First-principles data

formula & system & method & remark & IR intensity per cell with the field normal to the surface [km/mol] \\
\hline
α-cristobalite SiO2(101) surface with 4.9 single silanol groups per nm² & band of the Si-O stretch of OH bonded to Si (mixed with the motion of the slab's own bonds; 2 modes per cell) at the reacting site before the step O-SiH2I* + H2O → O-SiH2(OH)* + HI (earlier: SiH2I2 binds at O-H and loses I as HI), A_cell = 1.6 nm² & GGA-PBEsol & not checked against measurements & 63 \\